Simulation summary

formula	case	functional	remark	large-signal permittivity along a over ±1 MV/cm	ΔP_a at E = 1 MV/cm [μC/cm²]	stored energy density ∫E dP from 0 to 1 MV/cm along a [J/cm³]
Zr-alloyed BaTiO3 perovskite with 7 Zr on the Ti sublattice per 8 formula units	constant-strain, single-domain values at 0 K for one stress-free quasirandom R-3 structure, pseudocubic axes ordered a ≤ b ≤ c	DFT-LDA	not checked against measurements; functionals disagree on whether it's polar	93.2	8.16	3.20